DFT results

| Formula | Space group | System | Functional | Result |
|---|---|---|---|---|
| ordered Si₀.₅Ge₂.₅N₄ | Pm | +1% biaxial strain in the (001) plane | GGA-PBE | calculated smallest direct gap 2.048 eV |
| ordered Si₀.₅Ge₀.₅ | Cm | - | GFN1-xTB (tight binding) | mean electron effective mass 0.33 m_e |